DFT results

With r2SCAN with HSE06 band edges, we obtain for Ag on the Tm site in TmAgSe2 (space group No. 19) (growth conditions most conducive to defect formation) (remark: further charges may be stable) a formation energy ΔE_f with the Fermi level at the center of the bandgap of -0.29 eV.
With r2SCAN with HSE06 band edges, we obtain for an O vacancy in NdBi2O4Br (space group No. 123) (remark: further charges may be stable; 4f levels left out) an E(+1/+2) - E_VBM of 2.12 eV, an E_CBM - E(+1/+2) of 0.02 eV, an E(0/+1) - E_VBM of 2.13 eV and an E_CBM - E(0/+1) of 0.01 eV.
Calculations on the (010) surface of LaCoC2 (space group Cc) (ending in C over LaCoC) with DFT (r2SCAN) yield a surface formation energy of 1.35 J m⁻².
Calculations on the Zr3(AsO4)4(O2)2 (010) surface (space group No. 2) (O termination above O and O, from the bulk band edges) with hybrid DFT (HSE06) yield an E_vac − E_VBM of 9.58 eV.
Calculations on the (100) surface of Ba(NH3)(BH4)2 (space group Pnma) (ending in 2 H (out of H2B) over B (out of H2B) and H, from the bulk band edges) with DFT (r2SCAN) yield an E_vac − E_VBM of 7.73 eV.
Calculations on the C6H4Cl3CsN2O3 (001) surface (space group No. 11) (Cl (out of HCl) termination above Cl, C, C, H (out of HCl) and N) with r2SCAN+rVV10 yield a surface formation energy of 0.21 J m⁻².
With hybrid DFT (HSE06), we obtain for O replacing C in 4H-carborundum (Wyckoff site 2b, x = 1/3, y = 2/3, z = 0.44) (remark: further charges may be stable) an emission bandwidth at 300 K for hole capture by a center of charge +1 of 0.48 eV.
Calculations on the Sc8RhPd2 (010) surface (space group No. 12) (Sc8RhPd2 termination above Sc8RhPd2) with DFT (r2SCAN) yield an outward displacement of the outermost Rh atoms relative to the slab centre of -0.45 angstrom and an outward displacement of the outermost Pd atoms relative to the slab centre of -0.34 angstrom.
With DFT (r2SCAN), we obtain for a random alloy of LaLuO3 (space group Ia-3) an average nearest-neighbor distance d(La–O) of 2.42 angstrom and an average nearest-neighbor distance d(Lu–O) of 2.26 angstrom.
Calculations on the Si–Mg complex (Si_In–Mg_In) in bixbyite diindium trioxide with hybrid DFT (HSE06) (remark: shallow levels aren't counted) yield a lowest stable charge state of 0 e.
With r2SCAN+rVV10 with HSE06 band edges, we obtain for Rb on the Cs site in Cs2RbInP2 (space group No. 72) (growth conditions most conducive to defect formation) a defect formation energy ΔH_D,q (q = +2, E_F = E_V) of 0.72 eV, a defect formation energy ΔH_D,q (q = 0, E_F = E_V) of 0.05 eV and a defect formation energy ΔH_D,q (q = -1, E_F = E_V) of 2.21 eV.
Calculations on the Y–Y complex (Y_Hf–Y_Hf) in hafnium zirconate (HfZrO4) (space group No. 7) (modeled as an ordered alloy) with hybrid DFT (HSE06) yield an E_bind (Y_Hf^{0} + Y_Hf^{0} → (Y_Hf–Y_Hf)^{0}, isolated defects minus complex) of 0.18 eV and an E_bind (Y_Hf^{-1} + Y_Hf^{-1} → (Y_Hf–Y_Hf)^{-2}, isolated defects minus complex) of -0.18 eV.